## [Ag(C10H12N2O8)(H2O)]³⁻(aq), roughly trigonal bipyramidal, singlet, ligand bound by 2 amine N and 2 carboxyl O; ligand, in any protonation state: ethylenediaminetetraacetate
ωB97M-V/SMD//B3LYP-D4 with no outer waters results
intrinsic atomic orbital charge on Ag: 0.70 e
intrinsic atomic orbital charge on the ethylenediaminetetraacetate ligand: -3.58 e
intrinsic atomic orbital charge on the water ligand: -0.11 e
intrinsic atomic orbital charge on the most positive H: 0.375 e

## aqueous [Ag(C2O4)2]³⁻, roughly T-shaped, singlet, ligand bound by 3 carboxyl O; ligand, in any protonation state: oxalate
ωB97M-V/SMD//B3LYP-D4 with no outer waters results
intrinsic atomic orbital charge on Ag: 0.70 e
mean intrinsic atomic orbital charge per oxalate ligand: -1.85 e